DFT results

With DFT-PBEsol, we obtain for an antimony atom occupying an arsenic lattice site in In₃P₂As (I-4m2, #119) (1 out of 5) a cell parameter a of 4.224 Å, a unit-cell edge length c of 17.94 Å, a ⟨d⟩ from the doped site to its 4 NNs of 2.755 Å and a volume change per atom of 1.409 %.